We ran r2SCAN+D3(BJ) on S$_2$Se$_2$Te$_2$Zr$_3$ (space group C2, No. 5) and found that its average distance from Zr to its 6 nearest neighbors is 2.720 angstrom.
When lithium zirconium lead oxide (Li$_4$ZrPbO$_6$) (space group C2, No. 5) is calculated with DFT (PBE), the average distance from Zr to its 6 nearest neighbors is 2.118 angstrom and the average distance from Pb to its 6 nearest neighbors is 2.196 angstrom.
When ordered Zr$_{0.75}$Ti$_{0.25}$O$_2$ (space group C222, No. 21) is calculated with DFT (PBE), the average distance from Zr to its 6 nearest neighbors is 2.102 angstrom.
We ran DFT (LDA) on Pb4Hf3ZrS12 (space group Pm) and found that its average distance from Zr to its 6 nearest neighbors is 2.531 angstrom and its average distance from Hf to its 6 nearest neighbors is 2.517 angstrom.